Computed values

C40 niobium disilicide, (0001) surface, 6.6 Å film
functional: PBE
DOS near EF (about ±0.2 eV): 0.883 states/eV per atom

YB6 in Pm-3m, La substituting for Y, 1 in 4
functional: r2SCAN
lattice parameter a: 4.106 Å
average nearest-neighbor distance at the 24-coordinate dopant site: 3.018 Å
per-atom volume change ΔV/V0: 1.191 %

Ti2NbCo4Al5 in Pm
functional: optB88-vdW
remark: doubtful: it includes the strain energy of another functional's geometry
Ti3Co4Al5–Nb3Co4Al5 mixing energy (Pm endmembers as reference): 4.028 meV atom⁻¹

IrCoCuAl3 in P4mm, No. 99, neutral v_Cu, 24-atom cell, from the pure elements
functional: r2SCAN
defect formation energy: 0.58 eV

Ge3Sn3P5N3 in P-6
functional: PET-MAD-S 1.6 (machine-learned potential)
C44: 21.53 GPa
highest Gamma-point phonon wavenumber of the calculated cell: 614.8 cm-1

K2S in Fm-3m, (111) surface, 17.2 Å film
functional: PBEsol
remark: doubtful: it includes the strain energy of another functional's geometry
surface energy: 0.20 J/m2

WNbS2Se2 in P3m1, No. 156, Bi_Se (next to 3 Nb), 25% Bi
functional: optB88-vdW
DOS near EF (about ±0.4 eV): 0.317 states/eV per atom

Ni2GaSb in Pmn21, No. 31, (1 0 0) surface, 5.5 Å film
functional: PBEsol
work function: 4.75 eV

InGaO3 in R-3, No. 148, Sn_Ga, 1 in 8
functional: PBEsol
remark: doubtful: it includes the strain energy of another functional's geometry
energy of substitution: 1.24 eV

ScIn2Ga3Al6P12 in P1, No. 1
functional: PET-OMat-S (machine-learned potential)
bulk modulus B: 73 GPa

rock-salt RbH in Fm-3m, (110) surface, 4.2 Å film
functional: TPSS
remark: doubtful: it includes the strain energy of another functional's geometry
surface energy: 0.20 J/m2

LaAgTa2O7 in I-4m2, No. 119
functional: PBEsol
lattice parameter a: 3.880 Å
cell parameter along the c axis: 21.18 Å

In5GaAl2N8 in Pm, No. 6
functional: PBE
volume per atom: 13.9 Å^3/atom

GaSc2AlO6 in R3, No. 146
functional: PBEsol
electron band mass: 0.59 m0

Li2PdO2 in Immm, No. 71, (0 1 0) surface, 7.6 Å film
functional: PBE
electron affinity χ: 3.28 eV

MgHgSeTe in R3m, No. 160, (11-20) surface, 11.1 Å film
functional: PBEsol
electron affinity χ: 4.38 eV

InScAlN3 in P3m1, neutral Al-on-In antisite, 24-atom cell, from the pure elements
functional: r2SCAN
defect formation energy: -2.47 eV

Ga2AlP3 in I-4m2, No. 119, (1 0 0) surface, 5.8 Å film
functional: PBEsol
average nearest-neighbor distance: 2.338 Å
height difference between the highest and lowest nuclei in the film: 4.280 Å
smallest interatomic separation: 2.320 Å

ScIn2GaO6 in R3, No. 146
functional: SevenNet-0 (machine-learned potential)
C44: 56.71 GPa
highest Gamma-point phonon wavenumber of the calculated cell: 587.5 cm-1
ScIn3O6–ScGa3O6 mixing energy (R3 endmembers as reference): 13.51 meV atom⁻¹
ν_VRH: 0.335
speed of sound (longitudinal, polycrystalline): 6.370 km s⁻¹
transverse elastic wave velocity in the polycrystal: 3.175 km s⁻¹

Ba2TiNbS6 in P-3m1, (10-10) surface, 11.7 Å film
functional: PBEsol
surface energy: 0.29 J/m2

Y2TaNbO8 in C2, neutral O interstitial, 24-atom cell
functional: HSE06@PBE
theoretical maximum bandgap in the neighbourhood of the Fermi energy: 5.363 eV
theoretical highest occupied to lowest unoccupied eigenvalue gap: 5.363 eV

CoNiGeSi3 in R3m, No. 160, (11-20) surface, 3.9 Å film
functional: r²SCAN+SOC
remark: doubtful: it includes the strain energy of another functional's geometry
surface energy: 1.47 J/m2

Sn3SSe5, sheet
functional: PBE
remark: doubtful
electron affinity χ: 5.06 eV

Zr2TaC3 in Immm, No. 71
functional: PBEsol
volume per atom: 12.1 Å^3/atom

ZnSiO3 (zinc metasilicate) in Ibam, No. 72
functional: PBEsol
lattice parameter a: 9.354 Å
b: 10.91 Å
cell parameter along the c axis: 5.488 Å

Pb3Hf2TiO9 in P3m1
functional: PBE+U
volume per atom: 14.1 Å^3/atom

TlCl in Fm-3m, (001) surface, 16.3 Å film
functional: LAK
electron affinity χ: 2.77 eV

V6BiSb3 in R3m, No. 160
functional: SCAN
remark: doubtful: it includes the strain energy of another functional's geometry
V3Sb2–V3Bi2 mixing energy (R-3m endmembers as reference): 15.42 meV atom⁻¹

Al5GaN6 in P31m
functional: SevenNet-l3i5 (machine-learned potential)
G_Hill: 111.3 GPa
Young's modulus (Voigt–Reuss–Hill average): 279.7 GPa
C11: 352.0 GPa
C12: 132.3 GPa
C13: 100.3 GPa
C33: 358.1 GPa

vanadium aluminum carbide MAX phase, Hg_Al, 1 in 8
functional: optB88-vdW
remark: doubtful: it includes the strain energy of another functional's geometry
energy of substitution: 1.26 eV

Sn2Si4C5Ge in P3m1, No. 156, neutral v_Si (site 1 of 4), 36-atom cell, from the pure elements
functional: LDA
remark: doubtful: it includes the strain energy of another functional's geometry
defect formation energy: -0.18 eV

ordered Bi2Te0.25Se0.75 in P3m1, No. 156, Sb_Bi (site 6 of 8), 1 in 32
functional: LDA
remark: doubtful: it includes the strain energy of another functional's geometry
energy of substitution: -0.04 eV